Computed values

Cs2CaTe2 (cesium calcium telluride) (Ibam) was studied in r²SCAN, where its average volume per atom equals 51 Å3/atom. AsHfP (P4/nmm) was studied in PET-OMat-S (machine-learned potential), where its shear modulus (VRH average) equals 47.34 GPa, its VRH Young's modulus equals 124.0 GPa, its single-crystal elastic constant C11 equals 167.1 GPa, its single-crystal elastic constant C12 equals 68.62 GPa, its single-crystal elastic constant C13 equals 74.19 GPa and its single-crystal elastic constant C33 equals 214.1 GPa. Within HSE06+D3(BJ), HfMoS3Te (P3m1) (at 1 GPa) is found to have an average volume per atom of 19 Å3/atom. Within optB88-vdW, Ba2Zn4Bi3P (barium zinc bismuth phosphide) (C222) (+1.5% (001) biaxial strain) is found to have a computed energy gap of 0.0 eV.